Simulation summary

crystal & symmetry & system & method & remark & surface formation energy [J/m^2] & experiment \\
\hline
C3 Nb1 Ta1 V1(010) slab & Imm2, orthorhombic & 8.8 Å thin film & PET-MAD-S 1.6 (machine-learned potential) & - & 1.51 & - \\
Ga1 Lu1 O3(11-20) slab & R3c, rhombohedral & 10.8 Å thin film & DFT (PBE) & - & 1.02 & - \\
Pd1 Si1 Ti1(110) slab & F-43m, cubic & 6.2 Å thin film & PET-OMat-S (machine-learned potential) & - & 1.89 & - \\
cristobalite silica(001) slab & P4$_1$2$_1$2, tetragonal & 7.0 Å thin film & PBE+D3(BJ) & doubtful: it includes the strain energy of another functional's geometry & 2.06 & SiO2 (phase not stated): mean surface energy = 0.287 J/m² \\